Calculated properties

intermetallic Y₂Au₃Al₄Sn [#115], V_Al (q = 0) defect (site 1 of 3), relative to the pure elements, supercell of 40 atoms; r2SCAN+SOC; defect formation energy: 2.40 eV
Nb₂W₂S₇Te [#1], V_S (q = 0) defect (site 1 of 7), relative to the pure elements, supercell of 24 atoms; HSE06+D3(BJ) (remark: doubtful: it includes the strain energy of another functional's geometry); defect formation energy: 3.45 eV
Ta2NbIr [P42/mmc], neutral Nb-on-Ir antisite, 32-atom cell, from the pure elements; GGA-PBEsol; defect formation energy: 2.03 eV
La2NiTiO6 [R-3], neutral Ni-on-La antisite, 30-atom cell, from the pure elements; GGA-PBEsol (remark: not the ground state; doubtful: the cell isn't fully relaxed); defect formation energy: 9.01 eV
Ge3Sb2SeTe5 [Cm], neutral Cu interstitial, 33-atom cell, from the pure elements; rVV10; defect formation energy: 1.08 eV
Mg2ScSn [P4/mmm], neutral Sc vacancy, 32-atom cell, from the pure elements; PET-OMAD-S (machine-learned potential); defect formation energy: 1.64 eV
intermetallic Ti₆FeIn₂ [#189], Fe_In (q = 0) defect, relative to the pure elements, supercell of 27 atoms; LDA (remark: doubtful: it includes the strain energy of another functional's geometry); defect formation energy: 1.05 eV
intermetallic Ba₂SnBi₂ [#127], V_Ba (q = 0) defect, relative to the pure elements, supercell of 30 atoms; HSE (remark: doubtful: it includes the strain energy of another functional's geometry); defect formation energy: 2.70 eV
intermetallic Cu₇Zn [#225], Cᵢ (q = 0) defect, Cu-rich limit, 32-atom supercell; GGA-PBEsol; defect formation energy: 2.59 eV
InAl3P2As2 [P3m1], neutral As vacancy (next to 3 Al and 1 In), 72-atom cell, from the pure elements; GGA-PBEsol (remark: doubtful); defect formation energy: 3.56 eV
yttrium indium telluride Y₆InTe₅ [#12], V_Te (q = 0) defect (site 1 of 3), relative to the pure elements, supercell of 36 atoms; r2SCAN+SOC (remark: doubtful: it includes the strain energy of another functional's geometry); defect formation energy: 4.05 eV
ScZrSnC [P-6m2], neutral Zr-on-Sc antisite, 32-atom cell, from the pure elements; r²SCAN; defect formation energy: -0.29 eV